Calculated properties

CaYO2(O2) (Cm); HSE06; calculated smallest valence-to-conduction band separation at the same k-point 2.30 eV
C14H28CoN2O12 (#2); HSE06; calculated smallest valence-to-conduction band separation at the same k-point 4.15 eV
Hf1 Rb2 Se6 Y2 (#12); HSE06; calculated smallest valence-to-conduction band separation at the same k-point 2.93 eV; calculated band-gap energy (incl. SOC) 2.23 eV; calculated Eg^dir (with SOC) 2.91 eV
Br2 Ce1 Ge1 Pr1 (#156); HSE06 (remark: 4f levels left out); calculated smallest valence-to-conduction band separation at the same k-point 0.60 eV